1. rhombohedral RhCo (R-3m): PET-OMat-S (machine-learned potential) cell volume per atom 12.7 Å³/atom